Simulation summary

Formula	Theory	Remark	Result
a-GeSbTe (atomic ratio Ge:Sb:Te = 28:20:52)	r²SCAN with HSE06's shift	a learned potential made the glass; this method failed a lab check: Tauc gap, between like materials	calculated E_Tauc 0.509 eV
a-Hf16.7Ti16.7O66.7	r2SCAN meta-GGA	a learned potential made the glass	static dielectric constant 24.5
amorphous Si50B40Al10 oxide	r²SCAN with HSE06's shift	a learned potential made the glass	calculated E_Tauc 7.72 eV; real part of the refractive index at 633 nm 1.462
a-GeAsSe (atomic ratio Ge:As:Se = 30:15:55)	r²SCAN+rVV10	a learned potential made the glass	density 4.431 g/cm³; Young's modulus 20.2 GPa; average coordination number 2.75; mean bond length ⟨d⟩ 2.415 Å; per-atom formation energy -0.132 eV per atom
a-SiCOH (atomic ratio Si:C:O:H = 6:38:6:50, mass density 1.908 g cm⁻³)	r²SCAN+rVV10	a learned potential made the glass	Young's modulus 85.1 GPa; mean bond length ⟨d⟩ 1.606 Å; per-atom formation energy -0.247 eV per atom; hydrostatic pressure P 7.5 GPa
Co4P amorphous alloy	r2SCAN meta-GGA	a learned potential made the glass	density 8.122 g/cm³; average coordination number 12.0; mean bond length ⟨d⟩ 2.483 Å; per-atom formation energy -0.0968 eV per atom
a-GeTeSe (atomic ratio Ge:Te:Se = 9:41:50)	r²SCAN with HSE06's shift	a learned potential made the glass	real part of the refractive index at 1550 nm 3.608
amorphous As50In11Te39	r2SCAN meta-GGA	a learned potential made the glass	static dielectric constant 22.9